With transition-state theory on r2SCAN+rVV10, we obtain for the reaction O-H* + Hf(OiPr)4 → O-Hf(OiPr)3* + iPrOH (Hf(OiPr)4 = tetraisopropoxohafnium) at a full inhibitor layer of bis(dimethylamino)dimethylsilane (bound by SiMe2(NMe2)2 + H* → SiC4H12N* + C2H7N; 2.1 per nm²) on non-crystalline SiO₂ with 4.1 surface OH groups per square nanometer (surface cell area 1.45 nm², p = 10 Pa) (remark: not checked against measurements; an unconfirmed saddle; one patch of a glass that a learned potential made; the slab has a lower form; with estimated vibrations) a Arrhenius activation energy of the reaction from the adsorbed state (250 °C) of 0.90 eV, a log10 of the prefactor of the reaction from the adsorbed state in s⁻¹ (250 °C) of 13.1, a log10 of the rate constant of the reaction from the adsorbed state in s⁻¹ (250 °C) of 4.5, a log10 of the reverse rate constant in s⁻¹ (250 °C) of 6.5 and a log10 of the reaction probability per collision (250 °C) of -7.1.